Calculated properties

At the DD-RSH-CAM level, B substituting for In in ordered In0.5Al0.5P (space group P-4m2) shows a distance from the B atom to its nearest neighbour, P (charge 0) of 2.09 Å and a displacement of the B atom from the lattice site (charge 0) of 0.01 Å. At the PW6B95-D3(BJ)//ωB97X-D3(BJ) level, the gas-phase reaction Nb(N(CH3)2)5 + BH3 → NbH(N(CH3)2)4 + BH2N(CH3)2 (remark: not checked against measurements) shows a transition-state enthalpy at 298 K (relative to the separated reactants, singlet path, step 2 of 2) of -119.7 kJ/mol. At the r²SCAN+rVV10 level, the band of the antisymmetric W-F stretch of F bonded to W (mixed with the motion of the slab's own bonds; the higher in wavenumber of 2 such; 2 modes per cell) at the reacting site after the step O-SiMe3* + WF6 → O-WF5* + SiMe3F (earlier: SiMe3(NMe2) binds at O-H and loses NMe2 as HNMe2) on alpha-cristobalite SiO2 (101) surface carrying 4.9 × 10¹⁴ single silanols/cm² (lateral cell size 1.6 nm²) (remark: the product may have lower forms; less sure, as it couples to atoms that were held) shows a share of the named motion in the band of 57 %. At the RPBE-D3//r²SCAN+rVV10 level, atomic N adsorbed on GaAs(100)-(2×2), ending in As dimers with one H each (areal density of adsorbates: 0.78 nm⁻²) (remark: not checked against measurements; at best metastable, as a reacted form is lower in r2SCAN+rVV10; a bond of the surface opens) shows an adsorption energy (negative if bound) of -3.81 eV and an adsorption energy (against half a free N2 molecule) of 1.25 eV. At the r²SCAN+rVV10 level, the band of the Mo-Cl stretch of Cl bonded to Mo (one mode per cell) at the reacting site after the step MoO2Cl2 → MoO2Cl* + Cl* on uncovered InP(110) (lateral cell size 1.5 nm²) (remark: the product may have lower forms) shows a mean length of the stretching bonds of 2.236 Å and a Cartesian force constant between the bond's two atoms (along the bond) of 17.5 eV/Å². At the DFT (r2SCAN) level, chromium-doped wurtzite GaN (8.33% of cation sites) (fully relaxed, single Ga44Cr4N48 SQS, single domain) (remark: not checked against measurements; the gap is narrow, which makes responses unsure) shows a piezoelectric constant e33 of 0.78 C/m², a piezoelectric constant e31 of -0.37 C/m², a piezoelectric constant e15 of -0.21 C/m² and a piezoelectric constant e31,f of a clamped film of -0.59 C/m². According to HSE06 on r²SCAN+rVV10 geometries, HfO2 in the tetragonal P42/nmc phase with 6.25% aluminum and 6.25% phosphorus substitution on the cation sublattice (relaxed lattice parameters and positions (zero stress), one Hf28Al2P2O64 SQS, no configurational averaging) (remark: not checked against measurements; the tetragonal cell is distorted, and is tetragonal only on average) has a computed band gap (counting any defect levels) of 6.1 eV. According to transition-state theory with Eckart tunneling on PW6B95-D3(BJ)//ωB97X-D3(BJ), the gas-phase ligand exchange TaH3I2 + SiH4 → TaH4I + SiH3I (remark: not checked against measurements) has a log10 of the rate constant in cm³ molecule⁻¹ s⁻¹ (100 °C, high-pressure limit) of -25.7, a log10 of the rate constant in cm³ molecule⁻¹ s⁻¹ (200 °C, high-pressure limit) of -22.0, a log10 of the rate constant in cm³ molecule⁻¹ s⁻¹ (300 °C, high-pressure limit) of -19.6 and a log10 of the rate constant in cm³ molecule⁻¹ s⁻¹ (400 °C, high-pressure limit) of -18.2. At the r²SCAN ΔSCF level, the O atom (of those within 4 Å) whose 1s level changes most at an O vacancy holding one H (charge -1; with two electrons trapped on metals) in amorphous oxide of Ga and Zn in the atomic ratio 2:1 (remark: not checked against measurements; a learned potential made the glass; without the cell's charged background, about 0.2 eV higher per unit of positive charge; some sites may ionize in a larger cell; some sites include a lasting rearrangement of the glass) shows a core-level O 1s binding-energy shift (relative to its element's mean in the defect-free film, mean over 26 sites) of -0.45 eV, a core-level O 1s binding-energy shift (relative to its element's mean in the defect-free film, lowest of 26 sites) of -1.25 eV, a core-level O 1s binding-energy shift (relative to its element's mean in the defect-free film, highest of 26 sites) of 0.58 eV, a core-level O 1s binding-energy shift (relative to its element's mean in the defect-free film, mean over the 11 sites where it's bonded to 2 Ga and 1 Zn) of -0.52 eV, a core-level O 1s binding-energy shift (relative to its element's mean in the defect-free film, mean over the 3 sites where it's bonded to 2 Ga and 2 Zn) of -0.33 eV and a core-level O 1s binding-energy shift (relative to its element's mean in the defect-free film, mean over the 7 sites where it's bonded to 3 Ga) of -0.06 eV. According to rev-vdW-DF2 on r²SCAN+rVV10 geometries, one Ne atom in vitreous Al2SiO5 (at one cell's bottleneck, in a ring of 3 Al, 3 Si and 6 O atoms, centred 1.69 Å from the nearest atom of the undisturbed glass, closest contact Ne to O 2.36 Å) (remark: not checked against measurements; a learned potential made the glass) has a barrier to permeation (highest point of the easiest path through the glass, relative to the free gas) of 1.28 eV and a barrier to diffusion (highest point of the easiest path through the glass, relative to the lowest site) of 1.21 eV. According to rev-vdW-DF2, MoP(PF3)* on the Mo/N-terminated β-Mo2N(001) surface (remark: this method missed its lab check) has a formation energy (against Mo(s), HF(g), PH3(g) and H2(g)) of -3.78 eV. According to LAK on r²SCAN geometries, a Zn atom (bonded to 4 O; 3.07 Å from the defect) at an O vacancy with one H 3.1 Å away (charge -1; as H on metal; the missing O was bonded to 2 Ga and 1 Zn; the metals nearest to the vacant site are In at 1.8 Å, Zn at 2.1 Å, Ga at 2.7 Å, In at 3.0 Å and Ga at 3.1 Å) in amorphous phase of In-Ga-Zn-O with 1:1:2 cation stoichiometry (remark: such values missed their lab check; a learned potential made the glass; it may ionize in a larger cell; metals trap two of the electrons, and in HSE06 such forms are almost never as stable as charge +1) has a quadrupole coupling C_Q of ⁶⁷Zn of -18.5 MHz. At the DFT (r2SCAN) level, w-ZnO with 2.08% Zr and 2.08% compensating vacancies on the cation sublattice (relaxed lattice parameters and positions (zero stress), one Zn46ZrO48 SQS, no configurational averaging) (remark: not checked against measurements) shows an electromechanical coupling kt² of 8.6 %. At the harmonic transition-state theory on rev-vdW-DF2 level, the reaction SiH2F2* → SiH2F* + F* on Si-terminated Mo5Si3(110) (remark: this method missed its lab check on barriers; it probably has a faster way to split) shows a log10 of the forward rate constant in s⁻¹ (200 °C) of -1.7, a log10 of the forward rate constant in s⁻¹ (300 °C) of 0.8, a log10 of the forward rate constant in s⁻¹ (400 °C) of 2.6, a log10 of the backward rate constant in s⁻¹ (300 °C, per site at unit coverages) of 0.7 and a log10 of the reaction probability per collision from the gas (300 °C) of -5.6. According to PBEsol on HSE06 geometries, a defect pair of Li substituting for Al and S substituting for N in 2H-aluminium nitride (charge 0, spin 1/2, about Cs symmetry, nucleus: Al with 4 N at 1.89 to 1.90 Å, 2.82 Å from the atom with the most spin) (remark: the isotropic part lacks core polarization) has an isotropic ²⁷Al hyperfine coupling a of 6.65 MHz and an axial ²⁷Al hyperfine coupling b (A∥ = a + 2b) of 0.44 MHz. At the PBEsol on HSE06 geometries level, Nb on Hf's site next to interstitial O in monoclinic HfO2 (space group P21/c) (charge -2, spin 1/2, about C1 symmetry, nucleus: Hf with 7 O at 2.03 to 2.33 Å, 3.41 Å from the atom with the most spin) shows a net spin on the atom (in its Voronoi cell) of 0.006 electrons. At the r²SCAN on r²SCAN+rVV10 geometries level, a free-standing (111) film of 6 cation layers cut from polar orthorhombic (Pca21) HfO2 (polar axis c, with 1 × (OH⁻ added on the positive face and H⁺ added on the negative face), doped with 1 Si for Hf per 45 Å² cell, dopants in the middle layers) (remark: not checked against measurements) shows a solution energy (taking up α-cristobalite and giving off monoclinic HfO2) of 2.282 eV per Si. According to r²SCAN on HSE06 geometries, a defect pair of P substituting for Ge and Sb substituting for Si in zinc-blende Si0.5Ge0.5 (an ordered alloy, charge +1, spin 1/2, about C3v symmetry, nucleus: Si with 4 Ge at 2.40 Å, 10.25 Å from the atom with the most spin, mean of 3 alike) has a net spin on the atom (in its Voronoi cell) of 0.009 electrons. According to hybrid DFT (HSE06), Nb substituting for Zn in sphalerite (zinc monosulfide) (Δμ_i = 0 for all elements, relative to the elemental phases) (remark: a hybrid suits this metal reservoir poorly; not checked against measurements) has a formation energy with Fermi level in mid gap of 1.39 eV, a most stable charge with Fermi level in mid gap of 1 e, a formation energy with Fermi level at valence band top (charge +3) of -1.25 eV, a formation energy with Fermi level at valence band top (charge +2) of -1.03 eV, a formation energy with Fermi level at valence band top (charge +1) of -0.29 eV and a formation energy with Fermi level at valence band top (charge 0) of 2.41 eV. At the G0W0@ωB97X-D3(BJ)//ωB97X-D3(BJ) level, gaseous ZnF(OH) (name: fluoro(hydroxo)zinc) (remark: not checked against measurements) shows a binding energy of occupied level 2 (counted from the highest, with levels of like energy grouped) of 12.5 eV, a binding energy of occupied level 3 (counted from the highest, with levels of like energy grouped) of 13.8 eV, a binding energy of occupied level 4 (counted from the highest, with levels of like energy grouped) of 14.5 eV, a binding energy of occupied level 5 (counted from the highest, with levels of like energy grouped) of 16.0 eV, a binding energy of occupied level 6 (counted from the highest, with levels of like energy grouped) of 18.7 eV and a binding energy of occupied level 7 (counted from the highest, with levels of like energy grouped) of 19.1 eV. At the B3LYP-D4/C-PCM with no outer waters level, aqueous [Cr(C2H3O2)2(H2O)4]⁺ (octahedral, quartet, ligand bound by 2 carboxyl O; ligand, in any protonation state: acetate) shows a O-H bond length of the most positive H of 0.973 Å, a zero-point energy of 533.8 kJ/mol and a coordination number of Cr of 6. At the HSE06 ΔSCF on r²SCAN+rVV10 geometries level, an O atom (bonded to H and C, and to In of the surface; donating an H bond to O) of intact adsorbed EtOH on bare bixbyite In2O3(111) (coverage 0.56 per nm²) (remark: not checked against measurements) shows a core-level O 1s binding-energy shift (relative to O bonded to H and C in gaseous EtOH) of -0.72 eV. At the r²SCAN ΔSCF level, an O atom (neighbours In at 2.06 Å (which has 6 O), In at 2.08 Å (5 O), In at 2.14 Å (6 O); 3.62 Å from the defect) at an O vacancy (charge 0; the missing O was bonded to 4 Zn; nearest metals Zn at 1.5 Å, Zn at 1.6 Å, Zn at 1.7 Å, Zn at 2.9 Å and Zn at 3.2 Å) in amorphous phase of In-Ga-Zn-O with 5:1:6 cation stoichiometry (remark: not checked against measurements; a learned potential made the glass) shows a core-level O 1s binding-energy shift (relative to its element's mean in the defect-free film) of -0.31 eV. At the HSE06 on r²SCAN+rVV10 geometries level, wurtzite AlN with In on 8.33% of the cation sites and Gd on 8.33% of the cation sites (stress-free, one quasi-random Al40In4Gd4N48 cell, uniform polarization reversal through the layered hexagonal structure) (remark: not checked against measurements) shows a switching barrier of 276.7 meV per formula unit.